First-principles data

* SiCl₄ on CoSi(100) with mixed Co/Si termination and an iPr-amd precoverage of 1.3 per nm², 1.56 nm² cell, iPr-amd: N,N'-diisopropylacetamidinate: RPBE//rev-vdW-DF2 (remark: the same calculation in rev-vdW-DF2 missed its lab check on clean surfaces; the clean surface's cell may differ in width) change in adsorption energy from the clean surface (positive if weaker) 0.97 eV
* non-crystalline Ga-Zn oxide of metal composition Ga:Zn = 2:1, O atom (neighbours Ga at 1.84 Å (which has 4 O), Zn at 1.95 Å (4 O), Ga at 1.96 Å (5 O)), defect-free quenched configuration #8, spectral broadening 1 eV, measured ZnO peak used as the energy calibration standard: LAK with a full core hole on r2SCAN geometries (remark: not checked against measurements; a learned potential made the glass) peak cross-section of the O K-edge absorption (1st of 2 peaks) 1.10 Mb, peak cross-section of the O K-edge absorption (2nd of 2 peaks) 0.72 Mb
* atomic hydrogen on the aluminum/rhodium-terminated RhAl(110) surface precovered with phosphorus at 7.9 atoms/nm², in-plane cell area 1.01 nm²: rev-vdW-DF2 (remark: this method missed its lab check on clean surfaces; the surface itself rearranges; the layer rearranges into a lower form than its reference; the search may have missed a lower arrangement of the layer) formation energy (against H2(g)) 0.02 eV, change in adsorption energy from the clean surface (positive if weaker) 0.51 eV
* Mo_Co at the Si-terminated CoSi₂(111)/Ta-terminated WC-type TaN(0001) coincidence interface, area per solute 0.86 nm², supercell with 7:12 surface cells, rotation angle 10.9°, in-plane strains in TaN of -2.2% and -2.2%: DFT-r2SCAN (remark: not checked against measurements; an idealized interface, with no sites tried inside the TaN; the conductor would break within itself first) free-surface segregation energy from its most stable form, off the lattice sites beside an empty Co site, in bulk CoSi2 (negative if bound) (solute on the TaN fracture surface) 0.43 eV
* the aqueous cleavage of the Si-Ge bond of SiH2(GeH3)-GeH3 (a cluster model of SiGe) by F⁻, 1 further explicit water, etchant at 1 mol/L, associative path: ωB97M-V/C-PCM//B3LYP-D4 (remark: this method missed its lab check; with so few waters the separated reactants lie too high, so the etchant seems too reactive) Gibbs energy of the product complex relative to the separated reactants (25 °C) -67.9 kJ/mol
* anosovite-type Ta₃N₅, Li_Ta center, Wyckoff 4c, CN = 6 (N), d_avg = 2.08 Å: DFT-r2SCAN distance from the Li atom to its nearest neighbour, N (charge +2) 2.00 Å, displacement of the Li atom from the lattice site (charge +2) 0.60 Å, distance from the Li atom to its nearest neighbour, N (charge +1) 2.07 Å, displacement of the Li atom from the lattice site (charge +1) 0.38 Å, distance from the Li atom to its nearest neighbour, N (charge -4) 2.08 Å, displacement of the Li atom from the lattice site (charge -4) 0.03 Å
* the aqueous conversion of [Sb(C3H2O4)(OH)4]⁻ (octahedral, singlet, ligand bound by 2 carboxyl O) to [Sb(C3H3O4)(OH)5]⁻ (octahedral, singlet, ligand bound by 1 carboxyl O, protonated at carboxyl O), balanced by liquid water; ligand, in any protonation state: malonate: PBE0-D3(BJ)/SMD//B3LYP-D4 with no outer waters (remark: not checked against measurements) standard Gibbs energy change at 25 °C 15.1 kJ/mol
* subsurface interstitial N under the ferromagnetic Ni(111) surface, the most weakly bound atom of an adsorbed layer of 4.2 N atoms/nm² (2 per cell), with the others left on the surface, most stable site 2.15 to 4.3 Å deep: BEEF-vdW on rescaled rev-vdW-DF2 geometries (remark: the same calculation in rev-vdW-DF2 missed its lab check on pure metals) energy relative to N on the surface 0.86 eV
* hydroxylated bixbyite Y2O3(111), with 3.1 bridging OH per nm², surface Y atom (bonded to 5 O, and to 2 O of the adsorbate; 1.4 Å below the adsorbate-free surface's top heavy atom) beside reacted acetylacetone (enol) (split into C5H7O2 (on Y) and H (on O)), coverage 0.52 per nm²: r2SCAN on r2SCAN+rVV10 geometries (remark: other products may be lower) Bader charge of Y (ground state) 2.25 e, Bader charge of Y (with the core hole, counting its charge) 2.57 e
* bare (001) surface of monoclinic HfO₂, surface O atom (bonded to 2 Hf, and to Al of the adsorbate; 0.1 Å above the adsorbate-free surface's top heavy atom; O-Hf 2.03 to 2.19 Å, O-adsorbate Al 1.83 Å) beside reacted AlEt3 (split into C4H10Al (on Hf and O) and C2H5 (on Hf)), at a coverage of 0.95/nm²: r2SCAN on r2SCAN+rVV10 geometries (remark: the surface is metastable, as it has a lower form; other products may be lower) Bader charge of O (ground state) -1.44 e, Bader charge of O (with the core hole, counting its charge) -0.85 e
* a-SiO₂ with 4.1 F atoms/nm², etch step (*O)2SiF2 + COF2(g) → (*O)SiF3 + *OCOF (COF2 breaking the Si-O back bond; once the site has reacted with 1 HF), at the silicon atom that originally has 1.56 and 1.57 Å Si-F bonds and 1.60 and 1.60 Å Si-O bonds, losing the 1.60 Å bond, 1.45 nm² per cell: r2SCAN+rVV10 (remark: one patch of a glass that a learned potential made; one site of one small amorphous model; the surface is metastable, as it has a lower form; charges from the smooth valence density) Bader charge of the reacting Si atom at the transition state 3.29 e, Bader charge of the reacting O atom at the transition state -1.43 e, Bader charge of the reacting C atom at the transition state 2.25 e, Bader charge of the reacting F atom at the transition state -0.69 e
* ZrSiO4 (I41/amd), La on Zr's site, net spin 2 μB at charge +1 and 1 μB at charge 0: DD-r2SCAN (remark: such values missed their lab check) vertical emission energy if radiative (electron capture at charge +1) 5.52 eV, vertical photoionization energy (hole release from charge +1) 2.16 eV
* surface reaction BH₃(ads) + F(ads) → BH₂(ads) + HF(ads) on Ir(211) bearing 12.8 preadsorbed F per nm², in-plane cell area 1.09 nm²: optB88-vdW//rev-vdW-DF2 (remark: the same calculation in rev-vdW-DF2 missed its lab check on clean surfaces' barriers; a bond is so stretched that an adsorbate may be little more than its pieces; the layer rearranges into a higher form than its reference, and a lower one may exist; an adsorbed state may be short-lived) reverse activation barrier from the separately adsorbed products 1.85 eV
* c-BN, C_N-Vac_B complex, q = -1, S = 1/2, approximate Cs symmetry: DD-PBE0 on HSE06 geometries net spin on all the B atoms -0.01 electrons, net spin on all the C atoms -0.02 electrons, net spin on all the N atoms 1.03 electrons
* non-crystalline Ga-Zn oxide of metal composition Ga:Zn = 5:1, O atom (neighbours Ga at 1.83 Å (which has 4 O), Ga at 1.84 Å (4 O), Zn at 2.02 Å (5 O)), defect-free quenched configuration #7, spectral broadening 1 eV, measured ZnO peak used as the energy calibration standard: r2SCAN with half a core hole (remark: such values missed their lab check; a learned potential made the glass) onset of the O K-edge absorption (where the cross-section reaches 0.25 Mb) 532.91 eV, centroid of the O K-edge absorption (over 528 to 548 eV) 539.31 eV, peak energy of the O K-edge absorption (1st of 3 peaks) 535.7 eV, peak energy of the O K-edge absorption (2nd of 3 peaks) 541.7 eV, peak energy of the O K-edge absorption (3rd of 3 peaks) 544.9 eV
* amorphous indium gallium zinc oxide with an atomic ratio of In:Ga:Zn = 2:3:1, O atom (bonded to 1 In, 1 Ga and 1 Zn at 1.84 to 2.19 Å), non-defective cell, melt-quench realization 8: DFT-r2SCAN (remark: such values missed their lab check; a learned potential made the glass) quadrupole coupling C_Q of ¹⁷O 4.00 MHz, field-gradient asymmetry η 0.63